Calculated properties

Calculations on trigonal AgSbF6 (No. 163) with r2SCAN meta-GGA yield an electron mass (in the ab plane) of 0.65 m_e and an electron mass (along c) of 0.59 m_e.
With r²SCAN+rVV10, we obtain for triclinic C11H13FN2O5 (No. 2) an electron mass (along b) of 2.1 m_e.
Calculations on Sr2Pb2HoCu3O8 (P4/mmm) with r2SCAN meta-GGA yield an electron mass (in the ab plane) of 0.70 m_e and an electron mass (along c) of 3.1 m_e.
Calculations on monoclinic C10H22MgO2 (No. 15) with r²SCAN+rVV10 yield an electron mass (along c) of 1.2 m_e, an electron mass (along b) of 6.4 m_e and an electron mass (normal to the bc plane) of 8.1 m_e.
Calculations on tetragonal Na2BeGeSe4 (No. 82) with r2SCAN meta-GGA yield an electron mass (in the ab plane) of 2.8 m_e and an electron mass (along c) of 0.87 m_e.
Calculations on Eu3RuO7 (Cmcm) with r2SCAN meta-GGA yield an electron mass (along c) of 36 m_e.
With r²SCAN+U, we obtain for orthorhombic Bi3CrO7 (No. 20) an electron mass (along c) of 1.2 m_e, an electron mass (along b) of 1.6 m_e and an electron mass (along a) of 2.1 m_e.
Calculations on C30H32Cl2Cu2N6O2S2 (C2/m) with r²SCAN+rVV10 yield an electron mass (at 7° from c) of 2.6 m_e, an electron mass (at 7° from the normal to the bc plane) of 22 m_e and an electron mass (along b) of 35 m_e.
With r²SCAN+rVV10, we obtain for monoclinic Tl2HgBr2Cl2 (No. 12) an electron mass (at 15° from c) of 0.68 m_e and an electron mass (across that direction) of 0.36 m_e.
With r²SCAN+rVV10, we obtain for orthorhombic PaI2Br (No. 44) an electron mass (along a) of 0.76 m_e, an electron mass (along c) of 7.1 m_e and an electron mass (along b) of 10 m_e.
With r2SCAN meta-GGA, we obtain for rhombohedral Cs2AcIO6 (No. 166) an electron mass (in the ab plane) of 0.74 m_e and an electron mass (along c) of 0.96 m_e.
With r²SCAN+rVV10, we obtain for monoclinic Sb2TeS2 (No. 12) an electron mass (along b) of 0.41 m_e, an electron mass (at 22° from the normal to the bc plane) of 0.59 m_e and an electron mass (at 20° from [10−1]) of 1.3 m_e.
With r2SCAN meta-GGA, we obtain for triclinic RbPTeO5 (No. 2) an electron mass (at 23° from [10−1]) of 1.4 m_e, an electron mass (at 22° from the normal to the ac plane) of 1.7 m_e and an electron mass (at 21° from [1−11]) of 3.4 m_e.
Calculations on tetragonal Cd2PCl (No. 122) with r²SCAN+rVV10 yield an electron mass (in the ab plane) of 0.17 m_e and an electron mass (along c) of 0.19 m_e.
Calculations on monoclinic SiSeS (No. 14) with r²SCAN+rVV10 yield an electron mass (at 19° from the normal to the ab plane) of 0.59 m_e, an electron mass (along b) of 0.84 m_e and an electron mass (at 19° from a) of 1.6 m_e.
Calculations on monoclinic C10H8N12O2Zn2 (No. 15) with r²SCAN+rVV10 yield an electron mass (along b) of 4.8 m_e, an electron mass (at 11° from a) of 5.0 m_e and an electron mass (at 11° from the normal to the ab plane) of 9.5 m_e.
With r2SCAN meta-GGA, we obtain for Rb3Cd2PdF9 (P-3m1) an electron mass (in the ab plane) of 2.6 m_e.
With r²SCAN+U, we obtain for monoclinic NiPdAlF6 (No. 15) an electron mass (at 21° from [101]) of 3.5 m_e.
Calculations on alpha-Dy2S3 with r2SCAN meta-GGA yield an electron mass (along b) of 0.35 m_e, an electron mass (along c) of 0.39 m_e and an electron mass (along a) of 0.42 m_e.
Calculations on triclinic Ac2CuOsO8 (No. 2) with r2SCAN meta-GGA yield an electron mass (at 5° from c) of 0.55 m_e, an electron mass (at 5° from the normal to the bc plane) of 3.9 m_e and an electron mass (at 7° from the normal to the ac plane) of 19 m_e.
With r2SCAN meta-GGA, we obtain for monoclinic NaPaTiO5 (No. 15) an electron mass (along c) of 9.1 m_e.
With r²SCAN+U+rVV10, we obtain for monoclinic NaTlFeBr5 (No. 15) an electron mass (at 7° from [101]) of 22 m_e and an electron mass (along b) of 25 m_e.
Calculations on monoclinic Tl3PbCu2F9 (No. 12) with r2SCAN meta-GGA yield an electron mass (at 13° from the normal to the bc plane) of 18 m_e, an electron mass (along b) of 23 m_e and an electron mass (at 13° from c) of 27 m_e.
With r²SCAN+rVV10, we obtain for trigonal Bi4GeTe6S (No. 164) an electron mass (in the ab plane) of 0.31 m_e and an electron mass (along c) of 4.3 m_e.
With r²SCAN+rVV10, we obtain for triclinic C15H13NO5S (No. 2) an electron mass (at 12° from the normal to the ac plane) of 4.0 m_e and an electron mass (at 11° from a) of 8.2 m_e.
Calculations on Na3Cr3SnSe8 (R-3m) with r2SCAN meta-GGA yield an electron mass (in the ab plane) of 0.15 m_e and an electron mass (along c) of 1.3 m_e.
With r2SCAN meta-GGA, we obtain for rhombohedral ZnSnO3 (No. 167) an electron mass (in the ab plane) of 0.21 m_e and an electron mass (along c) of 0.23 m_e.
Calculations on AlMoO4 (Cmmm) with r²SCAN+U yield an electron mass (along b) of 3.1 m_e, an electron mass (along c) of 3.5 m_e and an electron mass (along a) of 4.7 m_e.
Calculations on tetragonal Ag2InGaSe4 (No. 82) with r²SCAN+rVV10 yield an electron mass (in the ab plane) of 0.097 m_e and an electron mass (along c) of 0.085 m_e.
Calculations on triclinic CH7N7O4 (No. 2) with r²SCAN+rVV10 yield an electron mass (at 7° from [110]) of 2.0 m_e and an electron mass (at 6° from [1−10]) of 20 m_e.
Calculations on trigonal ZnCoF6 (No. 163) with r²SCAN+U yield an electron mass (in the ab plane) of 35 m_e and an electron mass (along c) of 46 m_e.
Calculations on C19H15NOS2 (P21) with r²SCAN+rVV10 yield an electron mass (along b) of 3.2 m_e, an electron mass (at 18° from [101]) of 3.6 m_e and an electron mass (at 3° from [10−1]) of 10 m_e.